Computed values

We ran DFT-r2SCAN on IrZn2Al (I4/mmm) and found that its imaginary dielectric function ε_2 (interband only) at 3 eV is 17 and its imaginary dielectric function ε_2 (interband only) at 5 eV is 13. When Sr2Pd2Bi (C2/c) is calculated with r²SCAN+rVV10, the imaginary dielectric function ε_2 (interband only) at 3 eV is 8.9 and the imaginary dielectric function ε_2 (interband only) at 5 eV is 5.5. When Co₂Si₂U (I4/mmm, no. 139) is calculated with DFT-r2SCAN, the imaginary dielectric function ε_2 (interband only) at 3 eV is 9.4 and the imaginary dielectric function ε_2 (interband only) at 5 eV is 10. When CoGe₂ (Cmce, no. 64) is calculated with DFT-r2SCAN, the imaginary dielectric function ε_2 (interband only) at 3 eV is 18 and the imaginary dielectric function ε_2 (interband only) at 5 eV is 17. When C15 ScAl2 (Fd-3m) is calculated with DFT-r2SCAN, the imaginary dielectric function ε_2 (interband only) at 0.5 eV is 49, the imaginary dielectric function ε_2 (interband only) at 0.75 eV is 20, the imaginary dielectric function ε_2 (interband only) at 1 eV is 21, the imaginary dielectric function ε_2 (interband only) at 1.25 eV is 27, the imaginary dielectric function ε_2 (interband only) at 1.5 eV is 34 and the imaginary dielectric function ε_2 (interband only) at 2 eV is 39. We ran DFT-r2SCAN on YZr2Ag (P4mm) and found that its imaginary dielectric function ε_2 (interband only) at 0.5 eV is 61, its imaginary dielectric function ε_2 (interband only) at 0.75 eV is 45, its imaginary dielectric function ε_2 (interband only) at 1 eV is 45, its imaginary dielectric function ε_2 (interband only) at 1.25 eV is 39, its imaginary dielectric function ε_2 (interband only) at 1.5 eV is 33 and its imaginary dielectric function ε_2 (interband only) at 2 eV is 19. When CaMgPd₆ (P4/mmm, no. 123) is calculated with DFT-r2SCAN, the imaginary dielectric function ε_2 (interband only) at 0.5 eV is 59, the imaginary dielectric function ε_2 (interband only) at 0.75 eV is 44, the imaginary dielectric function ε_2 (interband only) at 1 eV is 33, the imaginary dielectric function ε_2 (interband only) at 1.25 eV is 29, the imaginary dielectric function ε_2 (interband only) at 1.5 eV is 22 and the imaginary dielectric function ε_2 (interband only) at 2 eV is 16. We ran DFT-r2SCAN on Ca₂InZn₃ (Fmmm, no. 69) and found that its imaginary dielectric function ε_2 (interband only) at 0.5 eV is 37, its imaginary dielectric function ε_2 (interband only) at 0.75 eV is 25, its imaginary dielectric function ε_2 (interband only) at 1 eV is 28, its imaginary dielectric function ε_2 (interband only) at 1.25 eV is 32, its imaginary dielectric function ε_2 (interband only) at 1.5 eV is 24 and its imaginary dielectric function ε_2 (interband only) at 2 eV is 8.8. We ran DFT-r2SCAN on V3Au (Cmmm) and found that its imaginary dielectric function ε_2 (interband only) at 3 eV is 22 and its imaginary dielectric function ε_2 (interband only) at 5 eV is 7.4. We ran DFT-r2SCAN on AuLaPd₂ (R3̄m, no. 166) and found that its imaginary dielectric function ε_2 (interband only) at 0.5 eV is 30, its imaginary dielectric function ε_2 (interband only) at 0.75 eV is 30, its imaginary dielectric function ε_2 (interband only) at 1 eV is 23, its imaginary dielectric function ε_2 (interband only) at 1.25 eV is 17, its imaginary dielectric function ε_2 (interband only) at 1.5 eV is 14 and its imaginary dielectric function ε_2 (interband only) at 2 eV is 13. We ran r²SCAN+rVV10 on NbPtTe₅ (Cmcm, no. 63) and found that its imaginary dielectric function ε_2 (interband only) at 0.5 eV is 31, its imaginary dielectric function ε_2 (interband only) at 0.75 eV is 26, its imaginary dielectric function ε_2 (interband only) at 1 eV is 23, its imaginary dielectric function ε_2 (interband only) at 1.25 eV is 23, its imaginary dielectric function ε_2 (interband only) at 1.5 eV is 14 and its imaginary dielectric function ε_2 (interband only) at 2 eV is 13. We ran DFT-r2SCAN on Y3ScIn4 (P4/mmm) and found that its imaginary dielectric function ε_2 (interband only) at 0.5 eV is 26, its imaginary dielectric function ε_2 (interband only) at 0.75 eV is 35, its imaginary dielectric function ε_2 (interband only) at 1 eV is 38, its imaginary dielectric function ε_2 (interband only) at 1.25 eV is 38, its imaginary dielectric function ε_2 (interband only) at 1.5 eV is 32 and its imaginary dielectric function ε_2 (interband only) at 2 eV is 23.